SevenNet-0 (machine-learned potential) gives a neutral vacant O site (6-fold site) in Ca6InO8 (No. 225) (30-atom cell, from the pure elements) a defect formation energy of 2.71 eV.